Simulation summary

With DFT (PBE), we obtain for cubic perovskite KMnF3 (remark: doubtful: it includes the strain energy of another functional's geometry) a ΔH_f of -2.9 eV atom⁻¹.
With DFT (PBE), we obtain for PrV4In4Al4 (#139) a ΔH_f of 0.0 eV atom⁻¹.